Computed values

| Crystal | Space group | Method | Computed energy band gap [eV] |
|---|---|---|---|
| C28H37N3O9 | P1 | HSE06 | 3.03 |
| RbYZnCl6 | P-31c | r2SCAN+rVV10 | 5.01 |